Relaxed structures from a DFT study of Cu on Si's site at the 90° Shockley partial in Si (Fd-3m)

They can include metastable forms and reference structures, such as a clean host or a free molecule. Learned potentials proposed many of the starting structures, and made any amorphous part.

The defect in the dipole's cell (CuSi575, net moment 1 μB), relaxed in r2SCAN:
576
Lattice="18.8602 -18.9094 0.0129 21.0645 18.9094 -0.0214 0 0 15.3992" pbc="T T T"
Si 19.634 -16.149 0.012
Si 21.823 -15.347 0.015
Si 15.059 -13.006 0.01
Si 21.736 -12.989 0.012
Si 17.283 -12.207 0.013
Si 23.921 -12.159 0.012
Si 10.547 -9.867 0.015
Si 17.26 -9.841 0.012
Si 23.901 -9.817 0.011
Si 19.487 -9.053 0.012
Si 19.524 -6.692 0.014
Si 26.135 -6.696 0.008
Si 8.26 -5.882 0.008
Si 15.073 -5.897 0.006
Si 21.754 -5.9 0.012
Si 28.348 -5.936 0.031
Si 15.174 -3.53 0.006
Si 21.865 -3.542 0.014
Si 3.676 -2.756 0.015
Si 17.45 -2.756 0.009
Si 24.103 -2.75 0.01
Si 17.749 -0.407 0.017
Si 1.071 0.397 0.017
Si 19.991 0.397 0.001
Si 20.264 2.747 0.011
Si 27.001 2.716 0
Si 33.99 2.692 0.002
Si 7.337 2.792 0
Si 13.745 2.894 0.018
Si 22.514 3.544 0.013
Si 36.205 3.537 -0.005
Si 15.955 3.603 0.009
Si 29.354 5.831 0.025
Si 16.016 5.939 0.008
Si 22.619 5.903 0.008
Si 31.601 6.639 -0.001
Si 18.227 6.709 0.004
Si 24.863 6.68 0.012
Si 24.893 9.047 0.004
Si 11.641 9.066 -0.012
Si 18.248 9.055 0.002
Si 13.846 9.83 0.016
Si 20.456 9.849 -0.003
Si 27.129 9.828 0.012
Si 13.821 12.167 0.041
Si 20.42 12.205 -0.01
Si 27.103 12.204 -0.002
Si 22.629 12.996 -0.009
Si 22.532 15.354 -0.016
Si 28.403 -3.595 0.054
Si 30.608 -2.854 0.148
Si 3.34 -0.397 0.074
Si 7.627 0.429 0.07
Si 29.308 3.433 0.057
Si 13.352 0.612 0.265
Si 31.108 -0.62 0.753
Si 11.136 0.616 1.256
Si 33.329 -0.607 1.677
Si 11.722 -3.423 1.806
Si 10.578 2.867 1.76
Si 16.31 -16.15 1.929
Si 18.514 -15.348 1.937
Si 18.416 -12.991 1.935
Si 25.022 -12.959 1.923
Si 13.892 -12.258 1.935
Si 20.625 -12.199 1.935
Si 13.892 -9.864 1.929
Si 20.596 -9.843 1.934
Si 27.187 -9.82 1.909
Si 16.133 -9.063 1.939
Si 29.406 -9.1 1.929
Si 9.43 -9.041 1.942
Si 22.805 -9.042 1.937
Si 29.405 -6.782 1.939
Si 16.17 -6.686 1.942
Si 22.837 -6.692 1.937
Si 9.436 -6.635 1.929
Si 18.418 -5.907 1.94
Si 25.052 -5.909 1.932
Si 11.689 -5.823 1.869
Si 25.143 -3.558 1.94
Si 4.832 -3.534 1.943
Si 18.526 -3.543 1.944
Si 33.75 -2.899 1.923
Si 20.779 -2.751 1.937
Si 14.062 -2.701 1.911
Si 21.045 -0.398 1.93
Si 27.586 -0.426 1.937
Si 23.31 0.397 1.896
Si 37.664 0.395 1.871
Si 23.613 2.746 1.936
Si 4.071 2.762 1.93
Si 16.97 2.754 1.939
Si 32.721 3.38 1.927
Si 19.196 3.545 1.938
Si 25.9 3.506 1.944
Si 6.223 3.608 1.904
Si 12.712 3.729 1.923
Si 32.715 5.797 1.919
Si 19.299 5.9 1.931
Si 25.982 5.879 1.935
Si 12.734 6.037 1.93
Si 14.95 6.738 1.932
Si 21.522 6.697 1.932
Si 8.34 6.767 1.863
Si 28.265 9.033 1.938
Si 14.953 9.066 1.937
Si 21.556 9.057 1.925
Si 17.153 9.845 1.925
Si 23.78 9.848 1.926
Si 17.116 12.188 1.918
Si 23.755 12.212 1.92
Si 19.306 12.99 1.914
Si 25.979 13.009 1.923
Si 19.204 15.342 1.9
Si 21.389 16.145 1.904
Si 21.05 18.501 1.899
Si 31.597 -6.018 2.013
Si 27.357 -2.786 1.969
Si 7.056 -2.705 1.954
Si 14.534 -0.372 2.012
Si 4.472 0.415 1.994
Si 16.754 0.399 1.965
Si 30.37 2.645 2.036
Si 28.245 6.634 1.964
Si 31.582 -3.695 2.076
Si 6.786 -0.339 2.104
Si 29.773 0.346 2.371
Si 11.237 -0.341 3.466
Si 34.271 0.342 3.665
Si 9.465 3.682 3.695
Si 26.089 -9.071 3.842
Si 12.777 -9.031 3.846
Si 12.795 -6.63 3.825
Si 10.661 -2.648 3.755
Si 36.571 -0.417 3.771
Si 1.08 0.402 3.825
Si 26.506 0.372 3.828
Si 33.984 2.705 3.821
Si 13.686 2.783 3.83
Si 36.207 3.533 3.828
Si 9.448 6.007 3.765
Si 18.239 9.035 3.847
Si 24.908 9.066 3.85
Si 20.446 9.838 3.849
Si 20.413 12.195 3.84
Si 27.146 12.255 3.845
Si 22.619 12.987 3.841
Si 22.515 15.344 3.83
Si 18.11 16.145 3.828
Si 19.639 -16.147 3.861
Si 21.826 -15.343 3.866
Si 15.062 -13.011 3.854
Si 21.73 -12.992 3.861
Si 17.286 -12.213 3.859
Si 23.922 -12.195 3.857
Si 10.548 -9.87 3.862
Si 23.889 -9.852 3.857
Si 17.263 -9.848 3.859
Si 19.488 -9.06 3.859
Si 19.524 -6.7 3.86
Si 26.094 -6.744 3.855
Si 28.309 -6.042 3.857
Si 15.058 -5.87 3.865
Si 21.748 -5.904 3.861
Si 8.323 -5.802 3.863
Si 28.33 -3.735 3.87
Si 34.823 -3.616 3.869
Si 15.133 -3.492 3.872
Si 21.853 -3.549 3.861
Si 8.31 -3.386 3.853
Si 3.651 -2.765 3.857
Si 24.078 -2.758 3.861
Si 17.428 -2.743 3.872
Si 3.319 -0.405 3.858
Si 17.726 -0.393 3.93
Si 24.291 -0.403 3.853
Si 13.436 0.425 3.906
Si 19.995 0.398 3.888
Si 20.271 2.749 3.864
Si 26.981 2.702 3.895
Si 7.291 2.893 3.855
Si 22.52 3.544 3.86
Si 15.905 3.55 3.859
Si 29.353 5.827 3.918
Si 15.994 5.902 3.856
Si 22.627 5.908 3.855
Si 31.606 6.635 3.853
Si 18.21 6.685 3.854
Si 24.871 6.692 3.855
Si 11.642 6.769 3.853
Si 11.64 9.088 3.859
Si 13.859 9.808 3.871
Si 27.149 9.863 3.856
Si 13.848 12.128 3.897
Si 16.023 12.951 3.854
Si 30.465 -2.875 4.008
Si 29.318 3.429 3.983
Si 7.698 0.602 4.122
Si 29.894 -0.631 4.544
Si 9.903 0.607 5.124
Si 27.695 -0.618 5.564
Si 10.442 2.851 5.629
Si 11.713 -3.433 5.74
Si 33.429 -0.432 5.684
Si 37.699 0.398 5.692
Si 8.354 6.746 5.715
Si 21.1 18.51 5.734
Si 16.297 -16.154 5.779
Si 18.504 -15.356 5.787
Si 18.411 -12.997 5.787
Si 25.019 -12.945 5.796
Si 13.94 -12.205 5.78
Si 20.619 -12.207 5.788
Si 20.587 -9.852 5.788
Si 13.916 -9.83 5.769
Si 27.193 -9.83 5.762
Si 22.795 -9.06 5.783
Si 29.4 -9.069 5.793
Si 9.43 -9.046 5.788
Si 16.152 -9.047 5.782
Si 16.185 -6.679 5.78
Si 22.819 -6.714 5.787
Si 29.4 -6.747 5.801
Si 9.435 -6.644 5.785
Si 31.607 -6.015 5.826
Si 18.43 -5.904 5.785
Si 25.029 -5.945 5.781
Si 11.684 -5.83 5.764
Si 25.092 -3.61 5.789
Si 4.814 -3.548 5.776
Si 18.539 -3.546 5.786
Si 27.301 -2.902 5.778
Si 33.707 -2.798 5.766
Si 7.024 -2.707 5.769
Si 14.024 -2.695 5.822
Si 20.789 -2.75 5.79
Si 21.068 -0.4 5.806
Si 4.302 0.406 5.815
Si 23.304 0.406 5.799
Si 16.957 2.749 5.79
Si 4.071 2.772 5.78
Si 23.601 2.755 5.793
Si 19.192 3.537 5.787
Si 25.874 3.531 5.798
Si 32.858 3.509 5.78
Si 6.23 3.629 5.799
Si 12.657 3.582 5.757
Si 12.702 5.928 5.765
Si 19.296 5.897 5.781
Si 25.972 5.897 5.788
Si 32.784 5.882 5.772
Si 14.917 6.687 5.782
Si 21.523 6.689 5.781
Si 28.227 6.667 5.813
Si 14.942 9.024 5.79
Si 21.554 9.05 5.774
Si 28.258 9.053 5.788
Si 17.147 9.811 5.772
Si 23.779 9.838 5.775
Si 17.127 12.152 5.763
Si 23.748 12.203 5.766
Si 19.309 12.986 5.764
Si 25.969 12.997 5.768
Si 19.221 15.343 5.753
Si 21.405 16.148 5.758
Si 31.586 -3.695 5.866
Si 6.516 -0.373 5.88
Si 16.601 0.406 5.858
Si 30.636 2.68 5.882
Si 14.274 -0.334 5.953
Si 31.253 0.373 6.127
Si 9.809 -0.372 7.31
Si 10.408 -2.68 7.596
Si 36.725 -0.412 7.646
Si 26.785 0.333 7.578
Si 34.52 0.37 7.58
Si 9.461 3.676 7.588
Si 9.439 5.999 7.643
Si 19.633 -16.149 7.715
Si 21.822 -15.348 7.717
Si 15.071 -12.996 7.711
Si 21.734 -12.99 7.714
Si 17.292 -12.201 7.715
Si 23.92 -12.161 7.713
Si 10.55 -9.864 7.715
Si 17.264 -9.835 7.713
Si 23.899 -9.819 7.711
Si 12.787 -9.051 7.697
Si 19.49 -9.05 7.713
Si 26.107 -9.038 7.688
Si 12.818 -6.665 7.675
Si 19.525 -6.689 7.716
Si 26.132 -6.699 7.704
Si 8.259 -5.882 7.708
Si 15.075 -5.895 7.708
Si 21.754 -5.899 7.715
Si 28.344 -5.935 7.722
Si 28.395 -3.592 7.731
Si 34.82 -3.638 7.661
Si 8.184 -3.508 7.697
Si 15.176 -3.528 7.709
Si 21.863 -3.539 7.718
Si 3.676 -2.755 7.717
Si 17.453 -2.755 7.714
Si 24.098 -2.749 7.713
Si 17.758 -0.406 7.729
Si 24.467 -0.407 7.661
Si 1.067 0.396 7.729
Si 20.004 0.396 7.722
Si 20.267 2.747 7.717
Si 27.032 2.694 7.679
Si 34.016 2.704 7.706
Si 7.335 2.792 7.7
Si 13.744 2.894 7.719
Si 29.343 3.424 7.748
Si 22.516 3.541 7.721
Si 36.222 3.548 7.698
Si 15.954 3.604 7.712
Si 29.364 5.825 7.72
Si 16.016 5.939 7.711
Si 22.619 5.901 7.711
Si 31.609 6.644 7.696
Si 11.643 6.742 7.685
Si 18.226 6.709 7.706
Si 24.863 6.679 7.715
Si 24.892 9.047 7.705
Si 11.642 9.066 7.693
Si 18.249 9.055 7.703
Si 13.854 9.811 7.713
Si 20.455 9.85 7.699
Si 27.127 9.832 7.713
Si 13.839 12.138 7.732
Si 20.421 12.206 7.692
Si 27.102 12.207 7.699
Si 16.027 12.936 7.675
Si 22.629 12.998 7.693
Si 22.533 15.357 7.689
Si 18.111 16.134 7.673
Si 30.612 -2.873 7.819
Si 3.336 -0.397 7.78
Si 7.622 0.428 7.769
Si 13.35 0.611 7.966
Si 31.155 -0.625 8.272
Si 11.134 0.616 8.955
Si 33.334 -0.618 9.323
Si 11.722 -3.423 9.506
Si 10.577 2.867 9.46
Si 16.312 -16.149 9.639
Si 18.515 -15.347 9.642
Si 18.418 -12.99 9.638
Si 25.022 -12.956 9.624
Si 13.895 -12.255 9.634
Si 20.626 -12.197 9.637
Si 13.895 -9.862 9.629
Si 20.599 -9.841 9.635
Si 27.188 -9.815 9.61
Si 16.135 -9.061 9.64
Si 29.403 -9.087 9.63
Si 9.432 -9.041 9.641
Si 22.808 -9.039 9.637
Si 29.404 -6.764 9.637
Si 16.173 -6.684 9.644
Si 22.843 -6.689 9.638
Si 9.436 -6.636 9.629
Si 18.422 -5.905 9.643
Si 25.059 -5.903 9.631
Si 11.689 -5.823 9.569
Si 25.157 -3.552 9.636
Si 4.831 -3.533 9.646
Si 18.533 -3.54 9.65
Si 33.761 -2.903 9.597
Si 14.061 -2.701 9.611
Si 20.79 -2.749 9.646
Si 21.092 -0.4 9.644
Si 27.677 -0.433 9.602
Si 23.384 0.386 9.614
Si 37.675 0.397 9.616
Si 23.635 2.74 9.634
Si 4.071 2.763 9.632
Si 16.969 2.755 9.641
Si 32.728 3.383 9.62
Si 19.196 3.546 9.64
Si 25.925 3.488 9.631
Si 6.223 3.61 9.605
Si 12.711 3.73 9.623
Si 32.72 5.799 9.616
Si 19.298 5.901 9.632
Si 25.992 5.866 9.628
Si 12.734 6.037 9.632
Si 14.949 6.738 9.636
Si 21.522 6.698 9.633
Si 8.341 6.771 9.564
Si 28.267 9.03 9.635
Si 14.954 9.066 9.643
Si 21.555 9.058 9.627
Si 17.153 9.846 9.626
Si 23.78 9.848 9.627
Si 17.116 12.189 9.619
Si 23.754 12.213 9.621
Si 19.307 12.99 9.617
Si 25.978 13.01 9.625
Si 19.206 15.341 9.606
Si 21.391 16.145 9.611
Si 21.057 18.502 9.626
Si 31.609 -6.039 9.688
Si 31.601 -3.723 9.738
Si 27.371 -2.776 9.655
Si 7.055 -2.705 9.655
Si 14.533 -0.372 9.713
Si 4.471 0.415 9.698
Si 16.752 0.401 9.669
Si 30.402 2.608 9.718
Si 28.252 6.631 9.656
Si 6.785 -0.338 9.805
Si 29.897 0.266 9.969
Si 11.235 -0.341 11.164
Si 34.167 0.311 11.377
Si 9.466 3.684 11.395
Si 12.776 -9.032 11.545
Si 26.103 -9.045 11.542
Si 12.795 -6.631 11.525
Si 10.66 -2.648 11.454
Si 36.511 -0.424 11.486
Si 1.089 0.405 11.542
Si 33.96 2.686 11.524
Si 13.685 2.783 11.529
Si 36.189 3.521 11.532
Si 9.448 6.009 11.465
Si 31.606 6.633 11.548
Si 24.877 6.685 11.548
Si 18.237 9.038 11.548
Si 24.911 9.061 11.546
Si 20.411 12.195 11.543
Si 27.147 12.253 11.544
Si 22.618 12.986 11.543
Si 22.514 15.343 11.535
Si 18.098 16.146 11.529
Si 19.642 -16.144 11.565
Si 21.829 -15.338 11.568
Si 15.053 -13.02 11.556
Si 21.736 -12.985 11.562
Si 17.28 -12.218 11.56
Si 23.929 -12.183 11.558
Si 10.549 -9.871 11.561
Si 17.262 -9.851 11.559
Si 23.902 -9.836 11.558
Si 19.489 -9.059 11.56
Si 19.531 -6.698 11.562
Si 26.121 -6.709 11.554
Si 28.335 -5.977 11.558
Si 15.058 -5.87 11.565
Si 21.759 -5.899 11.563
Si 8.323 -5.803 11.562
Si 28.402 -3.646 11.563
Si 34.81 -3.615 11.56
Si 15.133 -3.493 11.572
Si 21.876 -3.544 11.566
Si 8.31 -3.387 11.552
Si 3.651 -2.765 11.561
Si 24.111 -2.752 11.567
Si 30.556 -2.797 11.614
Si 17.429 -2.743 11.572
Si 3.324 -0.405 11.567
Si 17.733 -0.394 11.627
Si 24.407 -0.408 11.577
Si 13.432 0.426 11.604
Si 20.007 0.396 11.583
Si 26.681 0.356 11.565
Si 20.278 2.748 11.561
Si 27.012 2.705 11.59
Si 7.292 2.894 11.556
Si 22.529 3.541 11.554
Si 15.903 3.553 11.56
Si 29.361 5.818 11.604
Si 15.993 5.905 11.56
Si 22.631 5.905 11.552
Si 18.208 6.688 11.555
Si 11.641 6.774 11.552
Si 11.637 9.094 11.558
Si 13.855 9.818 11.575
Si 20.445 9.839 11.55
Si 27.151 9.86 11.553
Si 13.837 12.142 11.6
Si 16.017 12.953 11.553
Si 29.331 3.418 11.654
Si 7.701 0.604 11.821
Cu 29.881 -0.615 12.136
Si 9.905 0.608 12.823
Si 10.444 2.852 13.328
Si 11.712 -3.434 13.439
Si 27.859 -0.524 13.43
Si 33.201 -0.488 13.365
Si 37.667 0.391 13.388
Si 8.355 6.751 13.414
Si 21.081 18.509 13.435
Si 16.287 -16.158 13.478
Si 18.498 -15.357 13.487
Si 18.41 -12.997 13.487
Si 25.022 -12.942 13.496
Si 13.919 -12.227 13.48
Si 20.621 -12.203 13.487
Si 13.906 -9.845 13.469
Si 20.595 -9.845 13.487
Si 27.195 -9.824 13.461
Si 16.144 -9.056 13.481
Si 29.398 -9.059 13.491
Si 9.429 -9.048 13.487
Si 22.805 -9.046 13.482
Si 16.181 -6.686 13.479
Si 22.841 -6.695 13.487
Si 29.395 -6.735 13.499
Si 9.434 -6.646 13.484
Si 31.591 -5.984 13.526
Si 18.428 -5.908 13.483
Si 25.058 -5.912 13.483
Si 11.682 -5.832 13.463
Si 4.816 -3.55 13.476
Si 25.154 -3.567 13.494
Si 31.554 -3.649 13.547
Si 18.541 -3.548 13.484
Si 20.794 -2.75 13.486
Si 27.384 -2.825 13.497
Si 33.694 -2.808 13.467
Si 7.026 -2.707 13.468
Si 14.022 -2.695 13.52
Si 21.083 -0.401 13.495
Si 4.313 0.409 13.517
Si 16.596 0.406 13.55
Si 23.328 0.402 13.482
Si 16.957 2.749 13.487
Si 4.076 2.774 13.48
Si 23.608 2.753 13.488
Si 19.192 3.538 13.481
Si 25.88 3.529 13.488
Si 32.816 3.464 13.482
Si 6.233 3.632 13.499
Si 12.657 3.584 13.455
Si 12.702 5.929 13.462
Si 19.297 5.897 13.478
Si 25.973 5.894 13.484
Si 32.756 5.853 13.472
Si 14.915 6.695 13.484
Si 21.524 6.689 13.477
Si 28.231 6.659 13.504
Si 14.936 9.035 13.495
Si 21.555 9.049 13.473
Si 28.259 9.046 13.484
Si 17.143 9.816 13.473
Si 23.781 9.835 13.472
Si 17.118 12.157 13.465
Si 23.75 12.2 13.465
Si 19.303 12.987 13.465
Si 25.971 12.994 13.467
Si 19.208 15.343 13.454
Si 21.395 16.147 13.459
Si 6.523 -0.373 13.58
Si 14.271 -0.334 13.649
Si 30.564 2.639 13.582
Si 30.935 0.288 13.961
Si 9.813 -0.372 15.01
Si 34.396 0.345 15.236
Si 10.409 -2.68 15.296
Si 36.645 -0.419 15.316
Si 26.737 0.362 15.321
Si 9.463 3.677 15.287
Si 9.44 6 15.341
Si 12.783 -9.055 15.396
Si 26.108 -9.036 15.388
Si 12.816 -6.668 15.374
Si 34.798 -3.636 15.374
Si 8.185 -3.509 15.396
Si 24.433 -0.406 15.375
Si 11.645 6.742 15.381
Si 16.017 12.939 15.38
Si 18.092 16.135 15.371
